First-principles data

| Formula | Space group | Case | Functional | Remark | Result |
|---|---|---|---|---|---|
| tetragonal SrTiO₃(001) exposing a bare TiO₂ surface plane | - | etch step CCl4(g) → CCl3 (on 2 Ti) + Cl (on 1 Ti), where the CCl3 is held only through its Cl, with no bond from its C to the surface (CCl4 breaking its C-Cl bond), 1.21 nm² slab cell | HSE06-D3(BJ)//r2SCAN+rVV10 | not checked against measurements; a spin crossing wasn't calculated; its electronic state is in doubt; the saddle may be that of another motion | activation barrier (from the adsorbed state) 1.76 eV; transition-state energy (relative to the separated reactants) 0.94 eV; reverse barrier 0.11 eV; overall barrier (largest rise from any state to a later one) 1.76 eV |
| alpha-Al₂O₃ | No. 167 | Tc replacing Al, charge -1, spin 1/2, about C3 symmetry, nucleus: Al with 6 O at 1.85 to 2.00 Å, 3.54 Å from the atom with the most spin, mean of 3 alike | r2SCAN on HSE06 geometries | - | quadrupole coupling eQVzz/h of ²⁷Al -5.80 MHz; net spin on the atom (in its Voronoi cell) 0.001 electrons |
| hydroxylated monoclinic ZrO2(-111), with 4.5 bridging OH per nm² | - | C atom (bonded to H and 2 C; one of 2 alike) of intact adsorbed pyrrole, coverage 0.75 per nm² | PBEsol ΔSCF on r2SCAN+rVV10 geometries | its lab check passed, but had no case like this | core-level C 1s binding energy (from the vacuum level of the adsorbate-free surface, calibrated to one measured line) 289.17 eV |
| bilayer of ZrSSe (S-Zr-Se from the bottom) on GaSe in AbbA AbC stacking | - | site order bottom to top, uppercase = anion, coherently strained layers | HSE06-D3(BJ) on r2SCAN+rVV10 geometries | not checked against measurements; sensitive to the layer spacing, which this method didn't relax | energy relative to AbbA BcA stacking 109.91 meV per unit cell |
| monoclinic HfO₂ | - | Re replacing Hf, charge +2, spin 1/2, about C1 symmetry, nucleus: O with 1 Re at 1.86 Å and 2 Hf at 2.22 to 2.24 Å, 1.86 Å from the atom with the most spin | r2SCAN on HSE06 geometries | in a test radical the isotropic part was over 25% off the all-electron value | isotropic ¹⁷O hyperfine coupling a -2.39 MHz; axial ¹⁷O hyperfine coupling b (A∥ = a + 2b) -9.54 MHz |
| Br-covered Ru(101̄0) at a coverage of 6.5 Br atoms/nm², starting from the clean surface | - | reaction HBr(g) → Br(surface) + 1/2 H2(g), 0.92 nm² slab cell | r2SCAN+rVV10 | this method missed its lab check; r2SCAN+rVV10's magnetism here may be an artefact | mean reaction energy (from zero up to this coverage) -2.03 eV |
| aqueous conversion of [V(C2H5NO2)(OH)(H2O)4]²⁺ (octahedral, triplet, ligand bound by 1 carboxyl O, protonated at amine N) to [V(C2H4NO2)(H2O)4]²⁺ (octahedral, triplet, ligand bound by 1 amine N and 1 carboxyl O) | - | balanced by liquid water; ligand, in any protonation state: glycinate | PBE0-D3(BJ)/SMD//B3LYP-D4 with no outer waters | not checked against measurements | standard Gibbs energy change at 25 °C 11.8 kJ/mol |
| amorphous In-Ga oxide (In:Ga = 1:1) | - | In atom (bonded to 6 O; 3.50 Å from the defect) at interstitial H (charge -1; as H on metal; nearest metals Ga at 1.7 Å, In at 1.9 Å, Ga at 2.9 Å, Ga at 3.0 Å and In at 3.5 Å) | r2SCAN meta-GGA | such values missed their lab check, which had only other elements; a learned potential made the glass; usually not the lowest form at this charge | quadrupole coupling C_Q of ¹¹⁵In -280 MHz; field-gradient asymmetry η 0.68 |
| SiO₂/Si(001) (model 3) | - | Si dangling bond (backed by three Si, a centre of the Pb family) near the interface, 0.9 Å into the Si from interface 1, total charge 0, reaction: Si-F → bare Si + F in a nearby bond | HSE06 hybrid DFT | one path at one site in one model; more than one step, with one saddle converged; a lower spin state wasn't relaxed; not checked against measurements | forward barrier 3.10 eV; reverse barrier 1.32 eV |
| GaN(101̄0), starting from the clean surface, with 6.1 N per nm² each exchanged for 3 F | - | 0.99 nm² slab cell | r2SCAN+rVV10 | a rebuilt layer, which a real surface needn't reach | highest occupied level of the slab's upper half (relative to vacuum) -8.15 eV; lowest unoccupied level of the slab's upper half (relative to vacuum) -5.56 eV |
| adsorbate-free Mo(110) surface | - | ordered monolayer of the thiol C6HF5S (R-SH → RS* + ½ H2, R = pentafluorophenyl) | rev-vdW-DF2 | this kind of calculation missed its lab check; at one density or more, a packing with broken molecules is lower, so the layer may not last | packing density with the lowest energy per molecule (out of 2.86, 3.58 and 4.09) 3.58 molecules/nm² |
| amorphous HfAl2O5 | - | reaction Al-O + H2 → Al-H + H-O of one molecule with one Al-O bond, at one 1.66 Å bond picked for a low transition state, with the attacked Al bonded to 4 O, and the leaving O to 2 Al at an angle of 139° to the bond | rev-vdW-DF2 on r2SCAN+rVV10 geometries | the same calculation in r2SCAN+rVV10 missed its lab check on reaction energies; a learned potential made the glass; other bonds change too; the search is unsure in glasses with a metal; the attacked bond doesn't fully break | reaction energy (from the free gas and the empty glass, negative if favourable) 1.07 eV |
| calcium and molybdenum co-doped ZrO₂, monoclinic P21/c polymorph, 6.25% and 6.25% of cation sites respectively | - | fully relaxed Zr₂₈Ca₂Mo₂O₆₄ supercell, one special quasi-random structure | GGA-PBEsol | not checked against measurements | mean optical permittivity 5.51 |
| elementary step CH₂NH₂* → CH₂* + NH₂* over Al/Cu-terminated CuAl₂(101) (θ phase) | - | - | harmonic transition-state theory on r2SCAN+rVV10//rev-vdW-DF2 | the same calculation in rev-vdW-DF2 missed its lab check on barriers | log10 of the forward rate constant in s⁻¹ (200 °C) 0.9; log10 of the forward rate constant in s⁻¹ (300 °C) 3.2; log10 of the forward rate constant in s⁻¹ (400 °C) 4.9; log10 of the backward rate constant in s⁻¹ (300 °C, per site at unit coverages) -3.3 |
| gaseous GeCl2 | - | name: germanium dichloride | binary-encounter-Bethe (BEB) theory on G0W0 levels//ωB97X-D3(BJ) | not checked against measurements | electron energy at the peak of the ionization cross section 63 eV |
| CuCl₂ bulk | C2/m | etch reaction CuCl2(s) + 2 H(Me2amd)(g) → Cu(Me2amd)2(g) + 2 HCl(g) (Me2amd = N,N'-dimethylacetamidinate) | RPBE//r2SCAN+rVV10 | only r2SCAN+rVV10 has a lab check's verdict | overall reaction energy per atom removed 1.59 eV |